Computed values

Bi₄SbS₇ (space group Cm, monoclinic)
functional: r2SCAN+rVV10
surface energy of the lowest termination of the easiest face: 0.39 J/m²
work function of the lowest termination of the easiest face: 4.07 eV

Zr6O2N (space group Pnnm)
functional: r²SCAN
surface energy of the lowest termination of the easiest face: 1.73 J/m²
work function of the lowest termination of the easiest face: 3.01 eV

YCo₃Ni₂ (space group P6/mmm, hexagonal)
functional: r²SCAN
surface energy of the lowest termination of the easiest face: 1.45 J/m²

TaFeGe (space group Pnma, orthorhombic)
functional: r2SCAN+rVV10
surface energy of the lowest termination of the easiest face: 2.03 J/m²
work function of the lowest termination of the easiest face: 4.55 eV

Ti3C2Sb (space group P63/mmc)
functional: r²SCAN
surface energy of the lowest termination of the easiest face: 0.06 J/m²
work function of the lowest termination of the easiest face: 4.67 eV

Rh4Ge3Sb (space group Pm)
functional: r²SCAN
surface energy of the lowest termination of the easiest face: 1.26 J/m²
work function of the lowest termination of the easiest face: 4.84 eV

Nb₃Zn₂N (space group P4₁32, cubic)
functional: r²SCAN
surface energy of the lowest termination of the easiest face: 2.29 J/m²

Ti₄WC₅ (space group C2/m, monoclinic)
functional: r²SCAN
surface energy of the lowest termination of the easiest face: 1.59 J/m²
work function of the lowest termination of the easiest face: 3.90 eV

Gd₄Mg₃Rh₂ (space group P2/m, monoclinic)
functional: r²SCAN
surface energy of the lowest termination of the easiest face: 0.81 J/m²

CaScBi (space group P4/nmm)
functional: r²SCAN
surface energy of the lowest termination of the easiest face: 0.42 J/m²
work function of the lowest termination of the easiest face: 2.22 eV

RbRe₃As₂ (space group C2/m, monoclinic)
functional: PBEsol
surface energy of the lowest termination of the easiest face: 0.20 J/m²
work function of the lowest termination of the easiest face: 1.37 eV

Sc₃ZnN (space group Pm3̄m, cubic)
functional: r²SCAN
surface energy of the lowest termination of the easiest face: 1.31 J/m²
work function of the lowest termination of the easiest face: 2.89 eV

UNiSb₂ (space group P4/nmm, tetragonal)
functional: r2SCAN+rVV10
surface energy of the lowest termination of the easiest face: 0.82 J/m²
work function of the lowest termination of the easiest face: 5.22 eV

Mn₄C (space group Pm3̄m, cubic)
functional: r²SCAN
surface energy of the lowest termination of the easiest face: 1.74 J/m²
work function of the lowest termination of the easiest face: 4.03 eV

Ti₃Ta₂C₄ (space group P3̄m1, trigonal)
functional: r²SCAN
surface energy of the lowest termination of the easiest face: 2.10 J/m²
work function of the lowest termination of the easiest face: 4.39 eV

TiAl5 (space group Cmmm)
functional: r²SCAN
surface energy of the lowest termination of the easiest face: 0.89 J/m²
work function of the lowest termination of the easiest face: 4.13 eV

V3W3Si2 (space group R32)
functional: r²SCAN
surface energy of the lowest termination of the easiest face: 2.44 J/m²
work function of the lowest termination of the easiest face: 4.30 eV

Ta₅Re₃ (space group P4/mmm, tetragonal)
functional: r2SCAN+rVV10
surface energy of the lowest termination of the easiest face: 3.30 J/m²
work function of the lowest termination of the easiest face: 5.03 eV

Sn₅SbTe₄ (space group I4/m, tetragonal)
functional: r2SCAN+rVV10
surface energy of the lowest termination of the easiest face: 0.35 J/m²
work function of the lowest termination of the easiest face: 4.42 eV

Pt2InSb (space group P-6m2)
functional: r²SCAN
surface energy of the lowest termination of the easiest face: 0.81 J/m²
work function of the lowest termination of the easiest face: 4.87 eV

GeSb₄Te₄ (space group P3̄m1, trigonal)
functional: r2SCAN+rVV10
surface energy of the lowest termination of the easiest face: 0.18 J/m²
work function of the lowest termination of the easiest face: 4.22 eV

Sc₃AsTe₂ (space group R3̄m, rhombohedral)
functional: r²SCAN
surface energy of the lowest termination of the easiest face: 0.67 J/m²
work function of the lowest termination of the easiest face: 3.86 eV

Y₂Zr₂N₃ (space group C2/m, monoclinic)
functional: r²SCAN
surface energy of the lowest termination of the easiest face: 1.30 J/m²
work function of the lowest termination of the easiest face: 2.94 eV

Sc₂HfN₃ (space group P3̄m1, trigonal)
functional: PBEsol
surface energy of the lowest termination of the easiest face: 1.52 J/m²
work function of the lowest termination of the easiest face: 2.33 eV